| formula | space group | case | theory | magnetic moment per atom [μB per atom] |
|---|---|---|---|---|
| CoNi₅Cu₄(110) surface | P4/mmm | 7.0 Å thick film | DFT (PBEsol) | 0.42 |